GW (G₀W₀@PBE) predicts that zinc-blende GaAs (F-43m) has a calculated smallest valence-to-conduction band gap at the same k-point of 0.995 eV. Experiment gives it a band gap of 1.42 eV (298 K, direct).